Formula	Symmetry	Case	Functional	Result
Mn2SCl2	C2/m	Fe substituting for Mn, 1 in 12	rVV10	net spin magnetic moment per cell 1 μ_B; largest local magnetic moment (spin contribution) 4.313 μ_B
CaRuFeSi2	I-4m2	Os substituting for Fe, 1 in 5	DFT (r2SCAN)	unit-cell parameter a 4.096 angstrom; lattice parameter c 9.683 angstrom; mean dopant-site bond length (CN = 4) 2.379 angstrom; relative change in mean atomic volume 1.099 %
SrScAgSe3	Cmcm	-	DFT (PBEsol)	ΔH$_f$ -1.41 eV atom⁻¹
Cs$_2$Ga$_2$P$_2$O	C2/m, #12	-	OFR2	electron effective mass m* 0.33 m_0